Calculated properties

BaTi5GaN2 (Cmcm); r2SCAN; mean atomic volume: 18.9 Å³ per atom
Sm4EuNi3C (Cmcm); r2SCAN (remark: 4f moments left out); net magnetic moment μ: 0.00 Bohr magnetons per atom
trigonal palladium monocarbide (P-3); r2SCAN+rVV10 (remark: the magnetic order is undecided); net magnetic moment μ: 0.21 Bohr magnetons per atom
orthorhombic LiFeSeS (I212121); r2SCAN+rVV10; mean atomic volume: 20.9 Å³ per atom
LiZn3PN4 (P-43m); r2SCAN; D_calc: 5.41 g cm⁻³; E_hull (compound itself excluded from the hull): 227 meV per atom; cohesive energy (E_coh): 3.44 eV per atom
orthorhombic Mn5As4 (Cmc21); r2SCAN; mean atomic volume: 17.3 Å³ per atom
orthorhombic YSn2O3F (Imm2); HSE06; theoretical bandgap energy: 1.54 eV
Bi6IrO12 (R3); r2SCAN; D_calc: 8.49 g cm⁻³; cohesive energy (E_coh): 3.80 eV per atom; N(E_F): 0.226 per eV per atom
monoclinic Zr2O3(CO3) (P21/c); r2SCAN+rVV10; mean atomic volume: 10.9 Å³ per atom
orthorhombic SrMn3HfN5 (Cmcm); HSE06; mean atomic volume: 12.5 Å³ per atom
rhombohedral Sr2SbF (R-3m); r2SCAN; D_calc: 4.55 g cm⁻³; E_hull (compound itself excluded from the hull): 364 meV per atom; cohesive energy (E_coh): 3.78 eV per atom
tetragonal Mn7CrO8 (P42/mmc); r2SCAN+U; G: 27 GPa; Young's modulus: 75 GPa